DFT results

Formula  Space group  Case  Functional  Result
Ti2NbAl5  Pmm2  neutral Nb-on-Al antisite (site 2 of 5), under -3% of biaxial strain in the (100) plane ({100} on the underlying tetragonal axes), 32-atom cell  PBE  mean outward shift of the defect site's first shell of neighbours -0.003 Å; largest shift of a host atom 0.075 Å
AlFe (110)  Pm$\bar{3}$m, no. 221  6.0 Å film  PBEsol  net moment 0.8 μB per atom